First-principles data

| Compound | Symmetry | System | Functional | Remark | Local magnetic moment of the Mo defect atom, positive when parallel to the cell's total moment [Bohr magnetons] |
|---|---|---|---|---|---|
| MoSi2 | I4/mmm | antisite Mo on the Si sublattice (Mo_Si) | DFT-PBEsol | it's magnetic in only some functionals | 0.00 |